Computed values

| formula | space group | case | functional | remark | result |
|---|---|---|---|---|---|
| B1 MgO(100) on top of tetragonal PdS(001) | - | - | r2SCAN+rVV10 with HSE06 band edges | - | valence band offset of MgO with respect to PdS -1.60 eV; conduction band offset of MgO with respect to PdS 4.21 eV |
| Pmc21 ScAlN2(110) [wurtzite (10-10)] on P3221 SiO2(01-11) | - | - | r2SCAN+rVV10 | - | work per unit area to separate the interface into two free surfaces 2.01 J/m²; shortest distance across the interface 1.70 Å; interface dipole barrier -0.824 eV |
| Bi(0001) on Ga2O3(010) (β-gallia structure) | - | - | r2SCAN+rVV10 with HSE06 band edges | - | n-type SBH 1.25 eV |
| tetragonal Nb21S8(100)/cubic CaO(100) | - | - | r2SCAN+rVV10 | this method failed a lab check: work of separation | work per unit area to separate the interface into two free surfaces 1.34 J/m² |
| cubic ZnS(110) on top of cubic CeO2(110) | - | - | r2SCAN+rVV10 with HSE06 band edges | - | valence band offset of ZnS with respect to CeO2 1.76 eV; conduction band offset of ZnS with respect to CeO2 1.69 eV |
| B1 LiF(100)/cubic ZnSe(100) | - | - | r2SCAN+rVV10 | - | work per unit area to separate the interface into two free surfaces 0.387 J/m²; shortest distance across the interface 2.19 Å; interface dipole barrier -1.38 eV |
| ThNi2RuBe2 | Cmmm | (111) surface, no spin | DFT (r2SCAN) | - | workfunction 4.03 eV |
| rhombohedral Al2O3(11-23) on top of cubic MnS(100) | - | - | r2SCAN+rVV10 with HSE06 band edges | - | valence band offset of Al2O3 with respect to MnS -3.29 eV; conduction band offset of Al2O3 with respect to MnS 2.09 eV |
| Pnma Sb2Se3(100) on F-43m BeSe(100) | - | - | r2SCAN+rVV10 | - | work per unit area to separate the interface into two free surfaces 0.355 J/m²; shortest distance across the interface 2.18 Å; interface dipole barrier -0.868 eV |
| Fm-3m Ar(110) on F-43m BeS(110) | - | - | r2SCAN+rVV10 with HSE06 band edges | - | valence band offset of Ar with respect to BeS -3.87 eV; conduction band offset of Ar with respect to BeS 2.47 eV |
| cubic KBr(100) on top of orthorhombic Ca2SnO4(101), lattice match 2 | - | - | r2SCAN+rVV10 with HSE06 band edges | - | valence band offset of KBr with respect to Ca2SnO4 -0.428 eV; conduction band offset of KBr with respect to Ca2SnO4 0.613 eV |
| cubic CaO(100) on top of inverse perovskite K3AuO(110), lattice match 2 | - | - | r2SCAN+rVV10 with HSE06 band edges | - | valence band offset of CaO with respect to K3AuO -1.03 eV; conduction band offset of CaO with respect to K3AuO 2.87 eV |
| α-cristobalite-structured SiO2(001) covered by Cr(110) | - | - | r2SCAN+rVV10 | - | film–substrate separation 1.37 Å |
| antifluorite Ir2P(111)/hexagonal AlN(10-10) stack, lattice match 2 | - | - | r2SCAN+rVV10 with HSE06 band edges | this method failed a lab check: a barrier's change between two metals on one substrate | n-type SBH 3.29 eV; p-type SBH 2.35 eV |
| Cu–CdSe(10-10) interface | - | - | DFT (r2SCAN) | - | energy per unit interface area 0.999 J/m² |
| BaW on amorphous Al2O3 | - | - | r2SCAN with HSE06 band edges | a learned potential made the glass; doubtful | p-type SBH 5.04 eV |